DFT results

Calculations on one excess K atom in hydrogenated a-SiN at 20 at.% H (q = +1 e, averaged over the simulation cells) with r2SCAN+rVV10 on r2SCAN geometries (remark: not checked against measurements; the glass is a bond-switching model; the guest binds to a flaw of the glass in some cells) yield an overall barrier to travel 10 Å from the most stable position of 2.03 eV.
Calculations on amorphous HfSiO4 with one added Ru atom (q = +2 e, averaged over the simulation cells) with DD-PBE0 on r2SCAN geometries (remark: not checked against measurements; a learned potential made the glass) yield an overall barrier to travel 10 Å from the most stable position of 2.17 eV.
With HSE06 on r2SCAN geometries, we obtain for amorphous Si2N2O with one added Sb atom (q = 0 e, averaged over the simulation cells) (remark: not checked against measurements; a learned potential made the glass; the guest binds to a flaw of the glass in some cells) an overall barrier to travel 10 Å from the most stable position of 3.77 eV.
With DD-PBE0 on r2SCAN geometries, we obtain for an added K atom in borophosphosilicate glass, 3 B + 2 P per 14 Si (q = +1 e, averaged over the simulation cells) (remark: not checked against measurements; the glass is a bond-switching model) an overall barrier to travel 10 Å from the most stable position of 2.04 eV.
Calculations on an extra Al atom in amorphous Nb2O5 (charge +3, mean over cells) with HSE06 on r2SCAN geometries (remark: not checked against measurements; a learned potential made the glass) yield an overall barrier to travel 10 Å from the most stable position of 2.09 eV.
Calculations on an extra Na atom in amorphous SiO2 of low density (charge 0, mean over cells) with r2SCAN+rVV10 on r2SCAN geometries (remark: not checked against measurements; the glass is a bond-switching model; charge or spin leaves the guest in some cells) yield an overall barrier to travel 10 Å from the most stable position of 0.34 eV.
Calculations on amorphous AlN with one added Zn atom (q = 0 e, averaged over the simulation cells) with HSE06 on r2SCAN geometries (remark: not checked against measurements; a learned potential made the glass; a lower path may be missing; charge or spin leaves the guest in some cells) yield an overall barrier to travel 10 Å from the most stable position of 2.94 eV.
With r²SCAN, we obtain for amorphous Al3O3N with one added Cu atom (q = +1 e, averaged over the simulation cells) (remark: not checked against measurements; a learned potential made the glass) an overall barrier to travel 10 Å from the most stable position of 2.51 eV.
With DD-PBE0 on r2SCAN geometries, we obtain for amorphous GeSe2 with one added Ru atom (q = 0 e, averaged over the simulation cells) (remark: not checked against measurements; a learned potential made the glass; a saddle is unconfirmed; the guest binds to a flaw of the glass in some cells; an electronic state is unsure; a lower path may be missing) an overall barrier to travel 10 Å from the most stable position of 3.34 eV.
Calculations on an extra Ga atom in amorphous sp²-bonded BN (charge +1, mean over cells) with r2SCAN+rVV10 on r2SCAN geometries (remark: not checked against measurements; the glass is a bond-switching model; may be too low, as a lower state was found) yield an overall barrier to travel 10 Å from the most stable position of 3.09 eV.
With PBEsol on r2SCAN geometries, we obtain for borosilicate glass (4 B : 15 Si) with a single Al interstitial (q = 0 e, averaged over the simulation cells) (remark: not checked against measurements; the glass is a bond-switching model; a lower path may be missing) an overall barrier to travel 10 Å from the most stable position of 1.88 eV.
Calculations on amorphous CaMgSi2O6 with one added Na atom (q = +1 e, averaged over the simulation cells) with PBEsol on r2SCAN geometries (remark: not checked against measurements; a learned potential made the glass) yield an overall barrier to travel 10 Å from the most stable position of 1.76 eV.
With r²SCAN, we obtain for an extra In atom in amorphous SiO2 with one OH group to six Si (charge +1, mean over cells) (remark: not checked against measurements; the glass is a bond-switching model) an overall barrier to travel 10 Å from the most stable position of 1.00 eV.
With PBEsol on r2SCAN geometries, we obtain for an excess Li atom dissolved in methylated organosilicate (SiCOH), one –CH3 per Si (q = +1 e, averaged over the simulation cells) (remark: not checked against measurements; the glass is a bond-switching model) an overall barrier to travel 10 Å from the most stable position of 0.88 eV.
Calculations on amorphous As2Se3 with one added Ag atom (q = +1 e, averaged over the simulation cells) with DD-PBE0 on r2SCAN geometries (remark: the same calculation in r2SCAN missed its lab check; a learned potential made the glass; the guest binds to a flaw of the glass in some cells) yield an overall barrier to travel 10 Å from the most stable position of 0.59 eV.
Calculations on a single Cu interstitial in silicon-rich amorphous SiN:H with 13% H content (q = 0 e, averaged over the simulation cells) with r²SCAN (remark: not checked against measurements; the glass is a bond-switching model; the guest binds to a flaw of the glass in some cells) yield an overall barrier to travel 10 Å from the most stable position of 1.41 eV.
Calculations on an extra La atom in amorphous LaAlO3 (charge +3, mean over cells) with HSE06 on r2SCAN geometries (remark: not checked against measurements; a learned potential made the glass) yield an overall barrier to travel 10 Å from the most stable position of 4.15 eV.
With PBEsol on r2SCAN geometries, we obtain for a single Co impurity in hydrogenated a-SiC with 42% H (q = 0 e, averaged over the simulation cells) (remark: not checked against measurements; the glass is a bond-switching model; a lower path may be missing) an overall barrier to travel 10 Å from the most stable position of 2.24 eV.
With HSE06 on r2SCAN geometries, we obtain for amorphous Sc2O3 with one added Al atom (q = +3 e, averaged over the simulation cells) (remark: not checked against measurements; a learned potential made the glass; a lower path may be missing) an overall barrier to travel 10 Å from the most stable position of 3.87 eV.
With PBEsol on r2SCAN geometries, we obtain for an extra Cu atom in amorphous Ta2O5 (charge +1, mean over cells) (remark: not checked against measurements; a learned potential made the glass) an overall barrier to travel 10 Å from the most stable position of 0.85 eV.
Calculations on an extra Sr atom in organosilicate glass (SiCOH) with two methyl groups to three Si (charge +2, mean over cells) with DD-PBE0 on r2SCAN geometries (remark: not checked against measurements; the glass is a bond-switching model) yield an overall barrier to travel 10 Å from the most stable position of 1.55 eV.
With r2SCAN+rVV10 on r2SCAN geometries, we obtain for amorphous La2Si2O7 with one added Li atom (q = +1 e, averaged over the simulation cells) (remark: not checked against measurements; a learned potential made the glass) an overall barrier to travel 10 Å from the most stable position of 1.39 eV.
Calculations on an excess Na atom dissolved in methylated organosilicate (SiCOH), one –CH3 per Si (q = +1 e, averaged over the simulation cells) with HSE06 on r2SCAN geometries (remark: not checked against measurements; the glass is a bond-switching model) yield an overall barrier to travel 10 Å from the most stable position of 0.75 eV.
With r²SCAN, we obtain for amorphous LaAlO3 with one added K atom (q = +1 e, averaged over the simulation cells) (remark: not checked against measurements; a learned potential made the glass) an overall barrier to travel 10 Å from the most stable position of 2.88 eV.